DFT results

When a free-standing (100) slab of antipolar orthorhombic (Pbca) ZrO₂ with 6 cation layers (clean surfaces, biaxial strain ε = -3%, indices of the 10.1 × 5.3 × 5.1 Å bulk cell) is calculated with r2SCAN+rVV10 (remark: not checked against measurements; it may have no barrier to the lower form; only metastable), the mean M–(μ_2-O) bond distance on the face with the lower vacuum energy level is 2.02 angstrom, the Bader charge averaged over O sites bound to 2 cations on the face of lower vacuum level is -1.27 e, the mean M–(μ_3-O) bond distance on the face with the lower vacuum energy level is 2.10 angstrom, the Bader charge averaged over O sites bound to 3 cations on the face of lower vacuum level is -1.33 e, the mean M–(μ_4-O) bond distance on the face with the lower vacuum energy level is 2.20 angstrom and the Bader charge averaged over O sites bound to 4 cations on the face of lower vacuum level is -1.34 e.
When Si–Si bond rupture in aqueous medium with OH⁻ as the etching species (silicon represented by the cluster SiH(SiH₃)₂–SiH₃) (1 explicit waters beyond the reactants, c(etchant) = 1 mol/L, associative) is calculated with ωB97M-V/C-PCM//B3LYP-D4 (remark: this method missed its lab check; with so few waters the separated reactants lie too high, so the etchant seems too reactive), the ΔG of the product complex vs. separated reactants (25 °C) is -81.1 kJ/mol.